DFT results

Within DFT (r2SCAN), Mn impurity at the coincidence interface of (110)-oriented Mo and (0001)-oriented Ru (lowest-energy site, 1 solute per 1.05 nm², 15:16 coincidence of surface cells, 24.7° rotation, Ru strained 3% and 0.9%) (remark: an idealized interface, with no sites tried inside the Ru) is found to have a distance between the manganese solute and its closest ruthenium neighbor of 2.47 angstrom, a distance between the manganese solute and its closest molybdenum neighbor of 2.64 angstrom, a Bader charge of solute Mn of 0.32 e, a Hirshfeld-projected local moment on the Mn impurity atom of 3.38 μ_B and a manganese solute atomic volume from Voronoi analysis of 15.9 Å^3.